## alumina with a largely disordered HfNi metal gate, interfacial oxygen 4.5 nm⁻²
r2SCAN results
remark: a learned potential made the glass; this method failed its lab check
eWF: 3.726 eV

## Bi on SiGe(110)
r2SCAN with HSE06 band edges results
electron injection barrier: 0.74 eV
hole injection barrier: 0.30 eV

## P63/mmc BaAgP(10-10) on C2/m MgV2O6(001)
r2SCAN+rVV10 with HSE06 band edges results
hole barrier from BaAgP into MgV2O6: 3.71 eV
electron barrier from MgV2O6 into BaAgP: 0.46 eV

## silicon(110)–pentatitanium trisilicide interface, with segregated Te
r2SCAN with HSE06 band edges results
remark: this method failed its lab check
electron injection barrier: 0.22 eV
hole injection barrier: 0.90 eV

## P42/mnm MoO2(100) on I-42d CuGaSe2(103)
r2SCAN+rVV10 results
remark: this method failed a lab check: work of separation
work per unit area to separate the interface into two free surfaces: 0.93 J/m²

## monolayer InSe on PtTe
r2SCAN+rVV10 results
work of separation without relaxation: 0.338 J/m²
height of the monolayer above the substrate surface: 3.117 Å
WF of the contact: 4.775 eV
change in vacuum level upon adsorption of the 2D material: -0.020 eV

## zirconia with a crystalline LuZr metal gate, interfacial oxygen 2 nm⁻²
r2SCAN results
remark: a learned potential made the glass; this method failed its lab check
eWF: 3.572 eV

## hafnium silicate with a largely disordered Ca3Zr metal gate, interfacial oxygen 4.5 nm⁻²
r2SCAN with HSE06 band edges results
remark: a learned potential made the glass; doubtful
hole injection barrier: 5.045 eV

## Ca(111) on PbF2(111) (fluorite structure)
r2SCAN+rVV10 results
remark: the interface didn't stay intact; this method failed its lab check
reversible work per unit area to separate the interface into two free surfaces: 5.18 J/m²
W_ad (capped at 2γ_metal): 1.12 J/m²
wetting angle: 0 degrees

## I41/amd hafnium silicate (101)/Im-3m tungsten(110) stack
r2SCAN+rVV10 results
remark: this method missed its lab check
electronic contribution to the film's out-of-plane dielectric constant: 3.77

## interface of indium arsenide with In0.4375Ga0.5625As0.3125Sb0.6875 on a (001) InAs substrate
HSE06 + SOC results
electron barrier from InAs into In0.4375Ga0.5625As0.3125Sb0.6875: 0.506 eV
hole barrier from InAs into In0.4375Ga0.5625As0.3125Sb0.6875: -0.536 eV
calculated energy gap of InAs: 0.300 eV
calculated energy gap of In0.4375Ga0.5625As0.3125Sb0.6875: 0.270 eV

## Pm-3m ScAl3(111) on P63mc ZnO(11-20)
r2SCAN+rVV10 results
minimum distance across the interface d_min: 1.84 Å
interface dipole potential: -0.18 eV

## hafnium oxide with an Ag3Ti metal gate
r2SCAN with HSE06 band edges results
remark: a learned potential made the glass; doubtful
hole injection barrier: 4.10 eV

## As_Si at the Ag(111)/Si(111) interface, 1.95×10¹⁴/cm²
r2SCAN results
remark: an idealized interface; this method failed its lab check
n-SBH shift relative to the undoped interface: -0.12 eV

## Fm-3m Co2MnSi(110) on P-4m2 AlInP2(100) [zincblende (110)]
r2SCAN+rVV10 results
minimum distance across the interface d_min: 2.21 Å
interface dipole potential: 0.32 eV

## R-3 ZnSnF6(01-12) on P31c Si3N4(10-10)
r2SCAN+rVV10 results
work per unit area to separate the interface into two free surfaces: 2.25 J/m²
minimum distance across the interface d_min: 1.57 Å
interface dipole potential: 1.09 eV